* Al2SbP (space group I-42d), interstitial Pd: the study of a defect (r²SCAN, against HSE06's band edges) defect formation enthalpy at mid-gap EF under the growth conditions most favourable to the defect 1.81 eV, interstitial formation energy at mid-gap (elemental reference) 0.50 eV